Calculated properties

reaction Ti(N(CH3)2)2Cl2* → Ti(N(CH3)2)Cl2* + N(CH3)2* on Al-terminated Al3Ti(110) precovered with 17.1 H per nm², slab area 1.4 × 10⁻¹⁴ cm² per cell / harmonic transition-state theory on RPBE//rev-vdW-DF2 (remark: the layer rearranges into a higher form than its reference, and a lower one may exist; the search may have missed a lower arrangement of the layer; may be too fast, as any rise to the separated fragments isn't counted; the reactant is unbound in this method, so this means little) / base-10 logarithm of the forward reaction rate constant in s⁻¹ at 200 °C: 8.2 / base-10 logarithm of the forward reaction rate constant in s⁻¹ at 300 °C: 9.1 / base-10 logarithm of the forward reaction rate constant in s⁻¹ at 400 °C: 9.8
reaction Mo(CH2CHCH2)Cp(CO)2* + O* → Mo(CH2CHCH)Cp(CO)2* + OH* on Mo(110) precovered with 4.6 O per nm², slab area 1.75 × 10⁻¹⁴ cm² per cell / harmonic transition-state theory on RPBE//rev-vdW-DF2 (remark: may be too fast, as any rise to the separated fragments isn't counted) / common logarithm of the rate constant of the forward reaction in s⁻¹ per site, at 200 °C and unit coverages: -3.3 / common logarithm of the rate constant of the forward reaction in s⁻¹ per site, at 300 °C and unit coverages: -0.5 / common logarithm of the rate constant of the forward reaction in s⁻¹ per site, at 400 °C and unit coverages: 1.6
the reaction CH3N* → CH2N* + H* on Al-terminated D023-ZrAl3(110) / harmonic transition-state theory on r²SCAN+rVV10//rev-vdW-DF2 (remark: the same calculation in rev-vdW-DF2 missed its lab check on barriers) / base-10 logarithm of the forward reaction rate constant in s⁻¹ at 200 °C: 2.4 / base-10 logarithm of the forward reaction rate constant in s⁻¹ at 300 °C: 4.2 / base-10 logarithm of the forward reaction rate constant in s⁻¹ at 400 °C: 5.5 / log10(k_rev/s⁻¹) at 300 °C, per site at unit coverages: 5.5
the reaction cyclo[CH2CH2CH2CH2CH2]* → cyclo[CH2CH2CH2CH2CH]* + H* on Si/Ti-terminated C54-TiSi2(131) (axes a < b < c) / harmonic transition-state theory on r²SCAN+rVV10//rev-vdW-DF2 (remark: the same calculation in rev-vdW-DF2 missed its lab check on barriers) / base-10 logarithm of the forward reaction rate constant in s⁻¹ at 200 °C: 5.5 / base-10 logarithm of the forward reaction rate constant in s⁻¹ at 300 °C: 6.6 / base-10 logarithm of the forward reaction rate constant in s⁻¹ at 400 °C: 7.4 / log10(k_rev/s⁻¹) at 300 °C, per site at unit coverages: 8.1 / log10 of the reactive sticking probability at 300 °C: -3.1
reaction Rh(EtCp)(chd)* → Rh(cyclo[CH2CHCHCHCHCH])(EtCp)* + H* on Rh(111) precovered with 5.7 NH per nm², 1.57 nm² cell, chd: 1,3-cyclohexadiene / harmonic transition-state theory on rev-vdW-DF2 (remark: this method missed its lab check on clean surfaces' barriers; may be too fast, as any rise to the separated fragments isn't counted) / base-10 logarithm of the forward reaction rate constant in s⁻¹ at 200 °C: 0.8 / base-10 logarithm of the forward reaction rate constant in s⁻¹ at 300 °C: 3.0 / base-10 logarithm of the forward reaction rate constant in s⁻¹ at 400 °C: 4.5 / log₁₀ of the reaction probability per gas-surface collision at 300 °C, without blocking by the layer: -6.8
AlI4* → AlI3* + I* on Al/Cu-terminated η2-CuAl(001) (axes b < c < a) / harmonic transition-state theory on rev-vdW-DF2 (remark: this method missed its lab check on barriers) / base-10 logarithm of the forward reaction rate constant in s⁻¹ at 200 °C: 11.7 / base-10 logarithm of the forward reaction rate constant in s⁻¹ at 300 °C: 11.8 / base-10 logarithm of the forward reaction rate constant in s⁻¹ at 400 °C: 11.8 / log10(k_rev/s⁻¹) at 300 °C, per site at unit coverages: 11.1
surface step Ni(CH2CHCH2)2(ads) → Ni(CH2CHCH2)(ads) + CH2CHCH2(ads) on Ni/Si-terminated NiSi(111) with a preadsorbed CH2CHCH2 coverage of 1.7 nm⁻², slab area 1.16 × 10⁻¹⁴ cm² per cell / harmonic transition-state theory on rev-vdW-DF2 (remark: this method missed its lab check on clean surfaces' barriers; the layer rearranges into a higher form than its reference, and a lower one may exist; may be too fast, as any rise to the separated fragments isn't counted) / base-10 logarithm of the forward reaction rate constant in s⁻¹ at 200 °C: 11.5 / base-10 logarithm of the forward reaction rate constant in s⁻¹ at 300 °C: 11.8 / base-10 logarithm of the forward reaction rate constant in s⁻¹ at 400 °C: 12.0 / log₁₀ of the reaction probability per gas-surface collision at 300 °C, without blocking by the layer: 0.0
elementary step CoH(PF3)4* → CoH(PF3)3* + PF3* over the Si termination of CoSi2(111) in the presence of preadsorbed cobalt (6.1 atoms/nm²), slab area 1.49 × 10⁻¹⁴ cm² per cell / harmonic transition-state theory on rev-vdW-DF2 (remark: this method missed its lab check on clean surfaces' barriers; an adsorbed state may be short-lived; the program warned about an electronic state; no saddle, as the path falls straight to the products; may be too fast, as any rise to the separated fragments isn't counted; further bonds break past the saddle) / base-10 logarithm of the forward reaction rate constant in s⁻¹ at 200 °C: 10.6 / base-10 logarithm of the forward reaction rate constant in s⁻¹ at 300 °C: 10.5 / base-10 logarithm of the forward reaction rate constant in s⁻¹ at 400 °C: 10.5
reaction MoBr4* + SiH3* → MoBr3* + SiH3Br* on tetragonal MoSi2(110) with a mixed Mo/Si termination / harmonic transition-state theory on optB88-vdW//rev-vdW-DF2 (remark: the same calculation in rev-vdW-DF2 missed its lab check on barriers) / common logarithm of the rate constant of the forward reaction in s⁻¹ per site, at 200 °C and unit coverages: 6.0 / common logarithm of the rate constant of the forward reaction in s⁻¹ per site, at 300 °C and unit coverages: 7.3 / common logarithm of the rate constant of the forward reaction in s⁻¹ per site, at 400 °C and unit coverages: 8.2 / log10(k_rev/s⁻¹) at 300 °C, per site at unit coverages: 11.0
reaction HCOOH* → HCO* + OH* on Ir(111) precovered with 1.9 (Cp) per nm², slab area 1.61 × 10⁻¹⁴ cm² per cell / harmonic transition-state theory on rev-vdW-DF2 (remark: this method missed its lab check on clean surfaces' barriers; the layer has a lower arrangement that the search missed) / base-10 logarithm of the forward reaction rate constant in s⁻¹ at 200 °C: 8.7 / base-10 logarithm of the forward reaction rate constant in s⁻¹ at 300 °C: 9.2 / base-10 logarithm of the forward reaction rate constant in s⁻¹ at 400 °C: 9.5 / log10(k_rev/s⁻¹) at 300 °C, per site at unit coverages: 9.1
reaction Cu(Cp)* + H* → Cu* + CpH* on Al/Cu-terminated θ-CuAl2(101) / harmonic transition-state theory on rev-vdW-DF2 (remark: this method missed its lab check on barriers; the saddle is only one stage's, and another may be higher; DFT didn't follow the whole path) / common logarithm of the rate constant of the forward reaction in s⁻¹ per site, at 200 °C and unit coverages: 3.6 / common logarithm of the rate constant of the forward reaction in s⁻¹ per site, at 300 °C and unit coverages: 5.3 / common logarithm of the rate constant of the forward reaction in s⁻¹ per site, at 400 °C and unit coverages: 6.5 / log10(k_rev/s⁻¹) at 300 °C, per site at unit coverages: 11.3
reaction Hf(N(CH3)2)CpN* → HfCpN* + N(CH3)2* on Hf/N-terminated HfN(100) / harmonic transition-state theory on RPBE//rev-vdW-DF2 / base-10 logarithm of the forward reaction rate constant in s⁻¹ at 200 °C: -0.9 / base-10 logarithm of the forward reaction rate constant in s⁻¹ at 300 °C: 1.6 / base-10 logarithm of the forward reaction rate constant in s⁻¹ at 400 °C: 3.3 / log10(k_rev/s⁻¹) at 300 °C, per site at unit coverages: 4.2